Simulation summary

α-quartz SiO2 (P3221), N on O's site, in its lowest form at each charge
functional: r²SCAN
remark: the supercell may bias an open shell's anisotropy; not checked against measurements
slope of the formation energy with tensile biaxial strain in the (001) plane (charge 0): -14 meV/%
slope of the formation energy with tensile strain under uniaxial stress along [100] (charge 0, minimum over orientations): -17 meV/%
slope of the formation energy with tensile strain under uniaxial stress along [100] (charge 0, maximum over orientations): 4 meV/%

initially bare amorphous InGaZnO₄ surface at hydrogen coverage of 5.2 atoms nm⁻², 1.16 nm² supercell
functional: r2SCAN+rVV10
remark: a rebuilt layer, which a real surface needn't reach; one patch of a glass that a learned potential made
number of broken back bonds in the cell: 7

monoclinic HfO2 (P21/c), Te on O's site, on the O site with 3 Hf neighbours at a mean 2.08 Å, net spin 0 μB at charge +2 and 1 μB at charge +1
functional: HISS + one-dimensional multiphonon theory with HSE06 coupling
remark: it has rearranged away from the named sites; one charge is never the lowest (negative U); from an extrapolated curve; other routes probably dominate; depends on where the coupling is taken; such values missed their lab check badly, and real capture can be far faster
direct multiphonon capture cross-section at 300 K (electron capture at charge +2): 9.7e-20 cm²

diamond cubic Si, Sc interstitial, charge +1, spin 1, about C3v symmetry, nucleus: Si with 4 Si at 2.32 to 2.35 Å, 4.83 Å from the atom with the most spin, mean of 3 alike
functional: HSE06
remark: the ground state is unsure; the isotropic part lacks core polarization
principal ²⁹Si hyperfine value (smallest in size): -8.60 MHz
principal ²⁹Si hyperfine value (middle in size): -9.19 MHz
principal ²⁹Si hyperfine value (largest in size): -9.39 MHz

N2 adsorbed on Ru(0001) precovered with 1.9 (EtCp) per nm², 1.59 nm² cell
functional: r2SCAN+rVV10//rev-vdW-DF2
remark: the same calculation in rev-vdW-DF2 missed its lab check on clean surfaces
adsorption energy (negative if bound): -0.94 eV

a-Si₃N₄ with 4.3 NH₂/nm² and 4.3 NH/nm², reaction N-H* + Ru(EtCp)2 → N-Ru(EtCp)* + EtCpH (Ru(EtCp)2 = bis(ethylcyclopentadienyl)ruthenium) at a full inhibitor layer of dichlorodimethylsilane (bound by SiMe2Cl2 + H* → SiC2H6Cl* + HCl; 2.6 per nm²), surface cell area 1.16 nm²
functional: HSE06-D3(BJ)//r2SCAN+rVV10
remark: not checked against measurements; a higher saddle may lie on the way; an unconfirmed saddle; its edge-sharing tetrahedra may be unusually reactive; one patch of a glass that a learned potential made; the slab has a lower form
transition-state energy (relative to the separated reactants): 3.53 eV
activation barrier (from the adsorbed state): 4.41 eV
shift of the transition-state energy by the inhibitor (inhibited less uninhibited surface, each at its best site): 1.85 eV

amorphous 3:1:2 indium-gallium-zinc oxide, In atom (neighbours O at 1.99, 2.15, 2.16, 2.17 and 2.24 Å; nearest metal Ga at 2.98 Å), defect-free, melt-quenched sample 1
functional: r2SCAN ΔSCF
remark: not checked against measurements; a learned potential made the glass
core-level In 3d binding-energy shift (relative to its element's mean in the defect-free film): 0.24 eV